Task: estimate the HSE06 result for monoclinic FeNbO4 [P2/c] (+2% biaxial strain in the (001) plane, other dimensions held).
Answer: largest single-site spin moment (m_max) 4.242 μB

Q: What does PBEsol give for rhombohedral CrFTe2 [R-3m]?
A: The E_form is -0.52 eV per atom.

Q: What does PET-OMat-S (machine-learned potential) give for trigonal Cd6S5Se [P31m]?
A: The E_form is -0.64 eV per atom.

Task: estimate the r2SCAN+SOC result for orthorhombic AuBa2In4Li [Amm2] (remark: doubtful: it includes the strain energy of another functional's geometry).
Answer: E_form -0.55 eV per atom